Simulation summary

K3Ag2AuAs2 (C2/m), +1.2% biaxial strain in the (001) plane by r2SCAN meta-GGA → longest As–neighbour distance in the first coordination sphere 2.554 Å, lattice strain Δd/d$_0$ of the (001) planes -0.876 %